Simulation summary

formula	system	theory	remark	calculated mean energy of the majority-spin impurity band in the gap (above the valence band edge) [eV]	calculated bottom of the majority-spin impurity band in the gap (above the valence band edge) [eV]	calculated top of the majority-spin impurity band in the gap (above the valence band edge) [eV]	filling of the majority-spin impurity band in the gap [%]	share on Al of the majority-spin impurity band in the gap [%]	share on Al's neighbors of the majority-spin impurity band in the gap [%]
Al-substituted diamond (Fd-3m, Al/(Al+C) = 0.781%, Al content 1.4×10²¹ cm⁻³)	periodic dopants in the neutral charge state, lattice vectors of the r2SCAN-relaxed undoped host, spin-orbit effects omitted	HSE06 on r²SCAN geometries	not checked against measurements; its carriers are neither clearly free nor bound; the valence band edge is ill-defined	0.07	-0.10	0.35	100	11	28